DFT results

K2CdSnS4 (space group No. 10); PET-OMAD, quasi-harmonic to first order (on a structure that the potential relaxed and DFT didn't); average linear thermal expansion coefficient at room temperature (machine-learning potential) 19.3 ppm/°C; Grüneisen parameter γ at room temperature (MLIP) 1.54
Zr5CuBi3 (space group No. 193); a learned potential, quasi-harmonic to first order, on a structure that the potential relaxed and DFT didn't; average linear thermal expansion coefficient at room temperature (machine-learning potential) 10.0 ppm/°C; average linear CTE (300–1000 K, MLIP) 10.2 ppm/°C; Grüneisen parameter γ at room temperature (MLIP) 1.85; thermal pressure coefficient at room temperature from a machine-learning potential 3.45 MPa/K; lattice thermal expansion coefficient (1/a)(da/dT) at room temperature with an ML potential 9.3 ppm/°C; MLIP-predicted axial thermal expansion coefficient αb at room temperature 9.3 ppm/°C
Mg2Pd5ZnB2 (space group No. 127); a learned potential, quasi-harmonic to first order, on a structure that the potential relaxed and DFT didn't; average linear thermal expansion coefficient at room temperature (machine-learning potential) 13.1 ppm/°C; average linear CTE (300–1000 K, MLIP) 14.0 ppm/°C; Grüneisen parameter γ at room temperature (MLIP) 2.10; thermal pressure coefficient at room temperature from a machine-learning potential 5.88 MPa/K; lattice thermal expansion coefficient (1/a)(da/dT) at room temperature with an ML potential 17.1 ppm/°C; MLIP-predicted axial thermal expansion coefficient αb at room temperature 17.1 ppm/°C
Ni3MnO4 (space group No. 166); a learned potential, quasi-harmonic to first order, on a structure that the potential relaxed and DFT didn't; average linear thermal expansion coefficient at room temperature (machine-learning potential) 10.0 ppm/°C; average linear CTE (300–1000 K, MLIP) 11.6 ppm/°C; Grüneisen parameter γ at room temperature (MLIP) 1.64; thermal pressure coefficient at room temperature from a machine-learning potential 5.88 MPa/K; lattice thermal expansion coefficient (1/a)(da/dT) at room temperature with an ML potential 9.8 ppm/°C; MLIP-predicted axial thermal expansion coefficient αb at room temperature 9.8 ppm/°C
Tb3ZnTl2 (space group No. 164); a learned potential, quasi-harmonic to first order, on a structure that the potential relaxed and DFT didn't; average linear thermal expansion coefficient at room temperature (machine-learning potential) 13.2 ppm/°C; average linear CTE (300–1000 K, MLIP) 13.4 ppm/°C; Grüneisen parameter γ at room temperature (MLIP) 1.68; thermal pressure coefficient at room temperature from a machine-learning potential 2.71 MPa/K; lattice thermal expansion coefficient (1/a)(da/dT) at room temperature with an ML potential 13.4 ppm/°C; MLIP-predicted axial thermal expansion coefficient αb at room temperature 13.4 ppm/°C
LiNi4In (space group F-43m); a learned potential, quasi-harmonic to first order, on a structure that the potential relaxed and DFT didn't; average linear thermal expansion coefficient at room temperature (machine-learning potential) 13.0 ppm/°C; average linear CTE (300–1000 K, MLIP) 13.9 ppm/°C; Grüneisen parameter γ at room temperature (MLIP) 1.68; thermal pressure coefficient at room temperature from a machine-learning potential 4.95 MPa/K; lattice thermal expansion coefficient (1/a)(da/dT) at room temperature with an ML potential 13.0 ppm/°C; MLIP-predicted axial thermal expansion coefficient αb at room temperature 13.0 ppm/°C
Tl3BiTe3 (space group No. 161); a learned potential, quasi-harmonic to first order, on a structure that the potential relaxed and DFT didn't; average linear thermal expansion coefficient at room temperature (machine-learning potential) 19.9 ppm/°C; Grüneisen parameter γ at room temperature (MLIP) 1.36; thermal pressure coefficient at room temperature from a machine-learning potential 1.70 MPa/K; lattice thermal expansion coefficient (1/a)(da/dT) at room temperature with an ML potential 22.8 ppm/°C; MLIP-predicted axial thermal expansion coefficient αb at room temperature 22.8 ppm/°C; coefficient of linear thermal expansion parallel to c at room temperature (machine learning force field) 14.1 ppm/°C
Ni4AlB4 (space group No. 71); a learned potential, quasi-harmonic to first order, on a structure that the potential relaxed and DFT didn't; average linear thermal expansion coefficient at room temperature (machine-learning potential) 10.3 ppm/°C; average linear CTE (300–1000 K, MLIP) 12.0 ppm/°C; Grüneisen parameter γ at room temperature (MLIP) 1.82; thermal pressure coefficient at room temperature from a machine-learning potential 6.61 MPa/K; lattice thermal expansion coefficient (1/a)(da/dT) at room temperature with an ML potential 11.1 ppm/°C; MLIP-predicted axial thermal expansion coefficient αb at room temperature 13.1 ppm/°C